First-principles data

| formula | symmetry | case | theory | remark | result |
|---|---|---|---|---|---|
| A15 V3Sn | - | (111) in-plane biaxial strain of -1.5% | DFT-PBEsol | - | energy relative to the unstrained cell 0.796 meV/atom; mean in-plane stress, positive in tension -1.252 GPa |
| YSc2Al2N5 (yttrium scandium aluminum nitride) | R3m | (0001) in-plane biaxial strain of -1% | DFT-PBEsol | - | energy relative to the unstrained cell 3.475 meV/atom; mean in-plane stress, positive in tension -5.107 GPa |
| HfSn2SSe5 | P3m1 | -1.5% uniaxial strain along [1-100] | PET-OMat-S+D3(BJ) (machine-learned potential) | - | energy relative to the unstrained cell 1.683 meV/atom; uniaxial stress, positive in tension -1.446 GPa |
| Cu4O3 (copper oxide) | I41/amd | under uniaxial strain of -1.5% in the [100] direction | DFT-PBEsol | doubtful | energy relative to the unstrained cell 0.821 meV/atom; uniaxial stress, positive in tension -1.483 GPa |
| Sr4Ti3O10 | I4/mmm | +1.5% shear strain between [110] and [001] | DFT-PBEsol | - | energy relative to the unstrained cell 0.760 meV/atom; shear stress 1.290 GPa |
| Ir-Ag-Cu-Al compound Ir2AgCu3Al2 | R3m | (0001) in-plane biaxial strain of -1% | PET-MAD-S 1.6 (machine-learned potential) | - | energy relative to the unstrained cell 3.090 meV/atom; mean in-plane stress, positive in tension -3.756 GPa |
| SnGeSe2 | R-3m | under uniaxial strain of +3% in the [11-20] direction | mBEEF | - | energy relative to the unstrained cell 4.434 meV/atom; uniaxial stress, positive in tension 2.179 GPa |
| Ag6Ge2O7 | P21 | -2% uniaxial strain along [001] | PET-OMAD-S (machine-learned potential) | - | energy relative to the unstrained cell 0.414 meV/atom; uniaxial stress, positive in tension -0.517 GPa |